Simulation summary

- (010)-oriented MnNiP surface in No. 62, 3.4 Å film: LDA work function 4.48 eV
- α-ThSi2-type LaSi2 in I41/amd, (100) surface, 8.7 Å film: LDA (remark: doubtful: it includes the strain energy of another functional's geometry) surface energy 1.19 J/m²
- (100)-oriented Ga₂NP surface in No. 31, 3.5 Å film: PBE+D4 ionization energy 5.61 eV
- (010)-oriented Hf₄NbC₃N₂ surface in No. 44, 4.5 Å film: PBEsol calculated band gap 0.00 eV
- Si₂GeO₆ in No. 5: PBE calculated band gap 4.65 eV
- Sb₂STe₂ in No. 160, two-dimensional (2D) nanosheet, 2 layers: PBE+D3(BJ) cleavage energy 0.54 J/m²
- (110)-oriented AlN surface in No. 216, 9.3 Å film: PBE ionization energy 5.65 eV; vs expt.: AlN (P63mc): ionisation energy 9.5 eV (air-exposed epitaxial film, unchanged after sputter and anneal, synchrotron ARUPS)
- ordered Mg₀.₅Zn₀.₅O in No. 166, under -1.6% of biaxial strain in the (0001) plane ({111} on the underlying cubic axes): PBE calculated widest gap near the Fermi level 2.495 eV, calculated gap between filled and empty levels 2.495 eV; vs expt.: Mg0.5Zn0.5O (alloy): band gap 4.5 eV (film, metastable solid solution)